Computed values

[transition-state theory on optB88-vdW//r2SCAN+rVV10 (no better than guessing on published processes)] bare Cu(111) versus amorphous Ta2O5 with 4.7 OH per nm², initial uptake of HfCl4 after the inhibitor trimethoxy(propyl)silane (100 Pa; a layer with a one-molecule gap in each cell wherever it stays), precursor at 10 Pa (remark: r2SCAN+rVV10 missed its lab check on sticking probabilities; first steps on ideal surfaces, not a film's selectivity; one patch of a glass that a learned potential made; the limits are for a further step that takes 1 s or no time; the slab has a lower form; this approach missed its lab check on selectivity; uptake on Ta2O5 may be too high): lower limit of the common logarithm of the Cu(111)-to-Ta2O5 uptake-rate ratio at 150 °C = -8.1, lower limit of the common logarithm of the Cu(111)-to-Ta2O5 uptake-rate ratio at 250 °C = -9.6, upper bound of log_10(r_Cu(111)/r_Ta2O5), r = uptake rate, at 150 °C = 0.0, upper bound of log_10(r_Cu(111)/r_Ta2O5), r = uptake rate, at 250 °C = 0.0